Calculated properties

According to G0W0 from r2SCAN, with spin-orbit coupling where it matters, at 300 K, t-hafnium(IV) oxide has a DOS mass of holes m_dh from G0W0 quasiparticle bands of 6.08 m0.

At the G0W0 from r2SCAN, with spin-orbit coupling where it matters, at 300 K level, CdGaON (Pca21) shows a DOS mass of holes m_dh from G0W0 quasiparticle bands of 1.89 m0.

At the G0W0 from r2SCAN, with spin-orbit coupling where it matters, at 300 K level, Ba5Si8O21 (C2/c) (start: r²SCAN, carriers: holes) shows a DOS mass of holes m_dh from G0W0 quasiparticle bands of 14.47 m0.

At the G0W0 from r2SCAN, with spin-orbit coupling where it matters, at 300 K level, barium trisulfide (BaS3) (P-42_1m) shows a DOS mass of holes m_dh from G0W0 quasiparticle bands of 1.64 m0.

According to G0W0 from r2SCAN, with spin-orbit coupling where it matters, at 300 K, Na2AuAs (Cmcm) (start: r²SCAN, carriers: holes) has a DOS mass of holes m_dh from G0W0 quasiparticle bands of 1.48 m0.

At the G0W0 from r2SCAN, with spin-orbit coupling where it matters, at 300 K level, pyroxene-type BiGaO3 shows a DOS mass of holes m_dh from G0W0 quasiparticle bands of 2.16 m0.

According to G0W0 from r2SCAN, with spin-orbit coupling where it matters, at 300 K, K4Hf5O12 (P-3m1) has a DOS mass of holes m_dh from G0W0 quasiparticle bands of 3.13 m0.

At the G0W0 from r2SCAN, with spin-orbit coupling where it matters, at 300 K level, InSbTe3 (R3m) shows a DOS mass of holes m_dh from G0W0 quasiparticle bands of 0.58 m0.

At the G0W0 from r2SCAN, with spin-orbit coupling where it matters, at 300 K level, BiRhTe (P2_13) shows a DOS mass of holes m_dh from G0W0 quasiparticle bands of 1.39 m0.

At the G0W0 from r2SCAN, with spin-orbit coupling where it matters, at 300 K level, Zr3SiO8 (I-42m) shows a DOS mass of holes m_dh from G0W0 quasiparticle bands of 4.48 m0.

At the G0W0 from r2SCAN, with spin-orbit coupling where it matters, at 300 K level, ordered Ga0.75Al0.25Sb (P-43m) shows a DOS mass of holes m_dh from G0W0 quasiparticle bands of 0.50 m0.

At the G0W0 from r2SCAN, with spin-orbit coupling where it matters, at 300 K level, MgGa2SnN4 (I-42m) shows a DOS mass of holes m_dh from G0W0 quasiparticle bands of 2.01 m0.

At the G0W0 from r2SCAN, with spin-orbit coupling where it matters, at 300 K level, langasite-type strontium tantalum gallium silicate shows a DOS mass of holes m_dh from G0W0 quasiparticle bands of 7.60 m0.

At the G0W0 from r2SCAN, with spin-orbit coupling where it matters, at 300 K level, ScIn(BO3)2 (R-3) shows a DOS mass of holes m_dh from G0W0 quasiparticle bands of 4.31 m0.

According to G0W0 from r2SCAN, with spin-orbit coupling where it matters, at 300 K, Li2SrSnO4 (I-42m) has a DOS mass of holes m_dh from G0W0 quasiparticle bands of 3.05 m0.

At the G0W0 from r2SCAN, with spin-orbit coupling where it matters, at 300 K level, fluorite calcium difluoride shows a DOS mass of holes m_dh from G0W0 quasiparticle bands of 7.84 m0.

According to G0W0 from r2SCAN, with spin-orbit coupling where it matters, at 300 K, Ca4BiBr5 (C2/m) has a DOS mass of holes m_dh from G0W0 quasiparticle bands of 1.33 m0.

According to G0W0 from r2SCAN, with spin-orbit coupling where it matters, at 300 K, MgTe (F-43m) has a DOS mass of holes m_dh from G0W0 quasiparticle bands of 1.61 m0.

According to G0W0 from r2SCAN, with spin-orbit coupling where it matters, at 300 K, CaAg2SnS4 (I-42m) has a DOS mass of holes m_dh from G0W0 quasiparticle bands of 1.95 m0.

According to G0W0 from r2SCAN, with spin-orbit coupling where it matters, at 300 K, monoclinic wolframite scandium orthoniobate has a DOS mass of holes m_dh from G0W0 quasiparticle bands of 7.96 m0.

According to G0W0 from r2SCAN, with spin-orbit coupling where it matters, at 300 K, zinc-blende CdTe (F-43m) (start: r²SCAN, carriers: holes) has a DOS mass of holes m_dh from G0W0 quasiparticle bands of 0.83 m0.

At the G0W0 from r2SCAN, with spin-orbit coupling where it matters, at 300 K level, magnesium monoxide (MgO) shows a DOS mass of holes m_dh from G0W0 quasiparticle bands of 3.54 m0.

According to G0W0 from r2SCAN, with spin-orbit coupling where it matters, at 300 K, In5As3Se3 (Pmm2) has a DOS mass of holes m_dh from G0W0 quasiparticle bands of 1.87 m0.

At the G0W0 from r2SCAN, with spin-orbit coupling where it matters, at 300 K level, Mg2HgSe3 (Cc) shows a DOS mass of holes m_dh from G0W0 quasiparticle bands of 1.39 m0.

At the G0W0 from r2SCAN, with spin-orbit coupling where it matters, at 300 K level, ScAl3N4 (Amm2) shows a DOS mass of holes m_dh from G0W0 quasiparticle bands of 7.50 m0.

According to G0W0 from r2SCAN, with spin-orbit coupling where it matters, at 300 K, BaIn2P2 (P2_1/m) has a DOS mass of holes m_dh from G0W0 quasiparticle bands of 0.93 m0.

According to G0W0 from r2SCAN, with spin-orbit coupling where it matters, at 300 K, Sc3GaO6 (R-3) has a DOS mass of holes m_dh from G0W0 quasiparticle bands of 13.11 m0.

At the G0W0 from r2SCAN, with spin-orbit coupling where it matters, at 300 K level, Ba4SrHf5O15 (R-3m) shows a DOS mass of holes m_dh from G0W0 quasiparticle bands of 5.14 m0.

At the G0W0 from r2SCAN, with spin-orbit coupling where it matters, at 300 K level, SrSbO2Cl (Cmcm) shows a DOS mass of holes m_dh from G0W0 quasiparticle bands of 6.09 m0.

At the G0W0 from r2SCAN, with spin-orbit coupling where it matters, at 300 K level, SrCaPb (Pnma) shows a DOS mass of holes m_dh from G0W0 quasiparticle bands of 0.47 m0.

According to G0W0 from r2SCAN, with spin-orbit coupling where it matters, at 300 K, rhombohedral lanthanum aluminium oxide has a DOS mass of holes m_dh from G0W0 quasiparticle bands of 6.18 m0.

At the G0W0 from r2SCAN, with spin-orbit coupling where it matters, at 300 K level, orthorhombic calcium hafnium oxide (Pnma) shows a DOS mass of holes m_dh from G0W0 quasiparticle bands of 2.09 m0.